Computed values

Ru on Si's site in a stack of amorphous SiO2 between Ru(0001) electrodes with 1.1 more O per nm², 2.1 Å from the electrode's outer plane at interface 1, at a site bonded to 4 O, 10.5×10¹³ per cm² by LAK (remark: one site in one model; includes another atom's leaving its site) -> Bader electrons gained by the electrode from the defect -0.94, Bader charge on Ru 0.89 e
amorphous In-Ga-Zn oxide (In:Ga:Zn = 1:1:2), Zn atom (bonded to 4 O; 3.93 Å from the defect) at an O vacancy (charge 0; the missing O was bonded to 1 In, 1 Ga and 2 Zn; nearest metals Ga at 1.7 Å, Zn at 1.7 Å, In at 1.8 Å, Zn at 2.3 Å and In at 3.4 Å) by HSE06 on r2SCAN geometries (remark: such values missed their lab check; a learned potential made the glass) -> nuclear quadrupole coupling constant C_Q of ⁶⁷Zn -15.4 MHz
amorphous In-Ga-Zn oxide (In:Ga:Zn = 1:1:4), Zn atom (bonded to 4 O; 3.61 Å from the defect) at an O vacancy holding one H (charge -1; as H on metal; the missing O was bonded to 1 In and 3 Zn; nearest metals Zn at 1.6 Å, Zn at 1.8 Å, In at 2.0 Å, Zn at 2.1 Å and Zn at 3.5 Å) by LAK on r2SCAN geometries (remark: such values missed their lab check; a learned potential made the glass; it may ionize in a larger cell; metals trap two of the electrons, and in HSE06 such forms are almost never as stable as charge +1) -> nuclear quadrupole coupling constant C_Q of ⁶⁷Zn -32.4 MHz
a single Ir adatom on Ir(111) with Zn in a quarter of its top layer by transition-state theory on r2SCAN+rVV10 (remark: not checked against measurements; the added element's arrangement is assumed; the prefactor is assumed, and may be tenfold off) -> site-exchange rate per path with a top-layer atom, 25 °C 3.1e-08 s⁻¹, site-exchange rate per path with a top-layer atom, 100 °C 0.00030 s⁻¹, site-exchange rate per path with a top-layer atom, 250 °C 11 s⁻¹, site-exchange rate per path with a top-layer atom, 400 °C 3600 s⁻¹
reaction Ni(PF3)4(g) + SiH3N(CH3)2(g) → NiSi(s) + 4 PF3(g) + CH3NCH2(g) + 2 H2(g) by ωB97M(2) with measured sublimation enthalpies and rev-vdW-DF2's formation energy of the solid (remark: the same calculation in ωB97M-V missed its lab check) -> enthalpy change of the reaction at 298 K 3.95 eV
gas-phase reaction SeH(vinyl) → Se + C2H4 by transition-state theory on CCSD(T)//PBE0-D3(BJ) (remark: not checked against measurements; the products need a change of spin) -> log10(k∞/s⁻¹) at 200 °C -6.3, log10(k∞/s⁻¹) at 300 °C -2.9, log10(k∞/s⁻¹) at 400 °C -0.5
Mo(110), with half a layer of O in threefold hollows (2×1), Mg atom (bonded to 6 C, and to 2 O of the surface) of intact adsorbed MgCp2, coverage 0.89 per nm² by r2SCAN ΔSCF on r2SCAN+rVV10 geometries (remark: not checked against measurements; partly dissociated, with a bond stretched by over 18%) -> core-level Mg 2p3/2 binding-energy shift (relative to Mg bonded to 10 C in gaseous MgCp2, after adding the adsorbate-free surface's work function) -0.85 eV, initial-state part of the Mg 2p3/2 shift (relative to Mg bonded to 10 C in gaseous MgCp2, after adding the adsorbate-free surface's work function) 1.05 eV, final-state (screening) part of the Mg 2p3/2 shift (relative to Mg bonded to 10 C in gaseous MgCp2, after adding the adsorbate-free surface's work function) -1.90 eV
isolated neutral B–W diatomic system, lowest electronic state found, the interaction energy over the bare nuclei's repulsion by scalar-relativistic r2SCAN (remark: not checked against measurements) -> screening function Φ(R = 0.15 Å) 0.304, screening function Φ(R = 0.2 Å) 0.223, screening function Φ(R = 0.25 Å) 0.170, screening function Φ(R = 0.3 Å) 0.133, screening function Φ(R = 0.35 Å) 0.105, screening function Φ(R = 0.4 Å) 0.0835
conversion of adsorbed CH2CHCHCH and adsorbed oxygen into adsorbed CH2CHCHC and adsorbed OH on Ru(10-11) by rev-vdW-DF2 (remark: this method missed its lab check) -> ETS − EIS, with the reactants adsorbed separately as the initial state 1.13 eV
atomic O adsorbed on hydroxylated monoclinic ZrO2(-111), with 2.3 terminal OH, 2.3 bridging OH and 2.3 H2O per nm², coverage 0.75 per nm² by r2SCAN+rVV10 -> surface deformation energy 0.58 eV, E_int between the deformed adsorbate and surface -3.18 eV, ΔEc,nl on adsorption (nonlocal dispersion term) -0.12 eV, change in vibrational zero-point energy (ZPE) due to adsorption 0.08 eV, largest harmonic wavenumber of the adsorbed species 919 1/cm
perovskite SrTiO3 with 1 Sr for Ti and 1 O vacancy in 8 formula units, lowest arrangement found, stress-free, space group P1, pseudocubic axes a ≤ b ≤ c by r2SCAN+rVV10 (remark: not checked against measurements) -> unit-cell dimension a 3.892 angstrom, cell parameter along the b axis 3.948 angstrom, lattice parameter c 4.021 angstrom, V/f.u. 61.79 Å³, mean octahedron–anion–octahedron bond angle 163.6 °, maximum angular distortion of the unit cell from 90° 0.3 °
gas-phase reaction SeH(nPr) → SeH + nPr by a collision-limit estimate on PBE0-D3(BJ) (remark: not checked against measurements) -> common logarithm of an upper bound on the high-pressure-limit rate constant in s⁻¹ at 200 °C -10.5, common logarithm of an upper bound on the high-pressure-limit rate constant in s⁻¹ at 300 °C -5.5, common logarithm of an upper bound on the high-pressure-limit rate constant in s⁻¹ at 400 °C -2.0
interstitial Rb in organosilicate glass (SiCOH) with a CH3/Si ratio of 2/3, charge +1, mean over cells by HSE06 on r2SCAN geometries (remark: not checked against measurements; the glass is a bond-switching model) -> diffusion barrier for 10 Å of travel starting at the global-minimum site 0.86 eV
the gas-phase dissociative electron attachment e⁻ + TiCl(OMe)3 → TiCl(OMe)2⁻ + OCH3 by PBE0-D3(BJ)//ωB97X-D3(BJ) (remark: not checked against measurements; a ground state's spin is unsure) -> Eth (thermochemical, 0 K) 3.25 eV
Gd-doped wurtzite Al0.75Sc0.25N with Gd on 2.08% of cation sites, stress-free, one quasi-random Al35Sc12GdN48 cell, single domain by HSE06 (remark: the same calculation in r2SCAN+rVV10 missed its lab check) -> piezo coefficient d33 15.0 pm/V, piezo coefficient d31 -5.6 pm/V, piezo coefficient d15 -2.8 pm/V, film piezoelectric modulus d33,f under substrate clamping, along c 9.08 pm/V
Si(111), with one H on each top Si atom, loss peak (mostly the Si-H stretch of SiH bonded to three Si) in the infrared difference spectrum (after less before, reacting groups only, field normal to the surface, 20 cm-1 line width) of the step Si-H* + Hf(NEtMe)4 → Si-Hf(NEtMe)3* + HNEtMe, 1.2 nm² cell by r2SCAN+rVV10 (remark: the product may have lower forms) -> ν̃_harm 2149 1/cm